Simulation summary

## hafnium zirconate (Pc), Al_{Hf}–Ti_{Hf} center, polar orthorhombic phase, Hf and Zr in alternate (001) planes, charge 0, spin 1/2, about C1 symmetry, nucleus: O with 1 Ti at 1.84 Å, 1 Zr at 2.26 Å and 1 Hf at 2.37 Å, 2.77 Å from the atom with the most spin
DFT-HSE06 results
remark: a lower, rearranged state exists
a_iso(¹⁷O): -7.06 MHz
¹⁷O anisotropic hfi parameter (A∥ − a)/2: -5.73 MHz
¹⁷O quadrupolar coupling constant CQ: 1.91 MHz
asymmetry parameter η: 0.32
spin density integrated over the atom's Voronoi cell: 0.033 electrons
net s-electron spin within the atom's projector augmented-wave sphere: 0.001 electrons

## amorphous InGaZnO4 with 6.9 OH groups/nm², Ti atom (in C6H15O3Ti; bonded to 3 O, and to 2 O of the surface) of the adsorbed product of the step O-Ti(OiPr)3* + H2O → O-Ti(OH)(OiPr)2* + iPrOH (earlier: Ti(OiPr)4 binds at O-H and loses OiPr as iPrOH), surface coverage 0.86 nm⁻²
PBEsol ΔSCF on r²SCAN+rVV10 geometries results
remark: its lab check passed, but had no case like this; one small patch, and a learned potential made the glass; the surface is metastable, as it has a lower form; its calibration, in a metal, may not carry over; the product may have lower forms; less sure for a transition metal in a compound
Ti 2p3/2 BE (vs. E_vac of the adsorbate-free surface, one-point calibration to experiment): 461.82 eV

## the reaction cyclo[CH2CH2CHCHCH]* → CpH* + H* on Al-terminated Ni2Al3(10-11)
harmonic transition-state theory on r²SCAN+rVV10//rev-vdW-DF2 results
remark: the same calculation in rev-vdW-DF2 missed its lab check on barriers
log10(kf/s⁻¹) at 200 °C: 2.3
log10(kf/s⁻¹) at 300 °C: 4.2
log10(kf/s⁻¹) at 400 °C: 5.6
log10 of the reverse rate constant in s⁻¹ at 300 °C, per site at unit coverages: 2.4

## a 3-atom Pt cluster on β-Si3N4(10-10) with 4.5 NH2 and 4.5 NH per nm², lowest form found, unreacted with the surface
DFT-PBEsol results
remark: the same calculation in r2SCAN+rVV10 missed its lab check; may include a change of the surface itself; the program warned about an electronic state
mean adsorption energy per atom relative to free atoms (positive = exothermic): 4.35 eV

## m-hafnium(IV) oxide, C_{O}–Sn_{Hf} center, at the O site with 3 Hf neighbors (average distance 2.08 Å), spin moment 0 μB in the +2 charge state and 1 μB in the +1 charge state, with the +2 charge state in a metastable structure
DFT-HSE06 results
remark: a lower electronic state was found; one charge is never the lowest (negative U); the host also self-traps holes; such energies were too low in their lab check
Eem^vert (h⁺ capture, initial q = +1): 1.04 eV
vertical excitation energy from the VBM to the defect level, initial charge state +2: 3.66 eV

## θ-aluminum(III) oxide (C2/m), F_{O}–Hf_{Al} center, minimum-energy configuration at every charge state
DFT-HSE06 results
remark: not checked against measurements
P_min (q = 0), lowest principal value of the elastic dipole tensor Pij (P > 0 for expansion): 11.4 eV
second-largest principal component of the elastic dipole tensor for charge state 0 (positive if the defect expands the lattice): 14.7 eV
largest principal value of the elastic dipole tensor in charge state 0 (positive for lattice expansion): 24.4 eV

## (Li, Al) co-doped layered hexagonal ZnO with 25% Li and 25% Al on the cation sites, layers held flat, zero stress, one Zn24Li12Al12O48 special quasirandom structure (SQS)
HSE06 on r²SCAN+rVV10 geometries results
remark: not checked against measurements
VBO vs. wurtzite phase, anion-site alignment: 0.31 eV
shift of the conduction band minimum from its wurtzite-phase value, referenced to the anions: 0.11 eV

## S/Ir(100) with 0.9 S atoms nm⁻² adsorbed on the originally clean surface, reaction 1/2 S2(g) → S(surface), in-plane supercell area: 1.18 nm2
RPBE//r²SCAN+rVV10 results
remark: r2SCAN+rVV10 missed its lab check
mean differential reaction energy over the range from zero to this coverage: -3.01 eV

## gas-phase dissociative ionization e⁻ + Cu(NMe2) → Cu + NMe2⁺ (rearranged) + 2 e⁻
r²SCAN-D4//ωB97X-D3(BJ) results
remark: not checked against measurements
thermochemical threshold Eth(0 K): 7.89 eV

## alpha-cobalt metal, complex of a substitutional vanadium atom and a vacancy, in the lowest-lying minimum on its diffusion path
DFT-PBEsol results
remark: a rival form or path lies close; the same calculation in RPBE missed its lab check
minimum principal component of the elastic dipole tensor (positive = expansive): -5.5 eV
intermediate principal elastic dipole component (sign convention: positive = expansive): -4.9 eV
elastic dipole tensor, max. principal value (> 0 for expansion): -3.3 eV

## GaN(10-10) (clean surface), Al atom (in CH3Al; bonded to C, and to 2 N and Ga of the surface) of reacted AlMe3 (split into CH3Al (on Ga and N) and 2 × CH3 (on Ga)), surface coverage 1.01 nm⁻²
HSE06 ΔSCF on r²SCAN+rVV10 geometries results
remark: not checked against measurements; other products may be lower
XPS chemical shift of Al 2p3/2 with respect to Al bound to 3 C in gaseous trimethylaluminium: -0.13 eV

## amorphous oxide with a metal composition of In:Ga:Zn = 3:2:1, O atom (neighbours Ga at 1.86 Å (which has 5 O), Ga at 1.90 Å (5 O), In at 2.27 Å (6 O)), melt-quench model no. 8, without defects, 1 eV smearing, energy calibration from the experimental ZnO peak position
r²SCAN with a full core hole results
remark: not checked against measurements; a learned potential made the glass
O K-edge absorption intensity at the top of peak 1 of 3 (as a cross section): 0.92 Mb
O K-edge absorption cross section at the 2nd of 3 peaks: 0.78 Mb
O K-edge XANES peak cross-section (peak 3 of 3): 0.93 Mb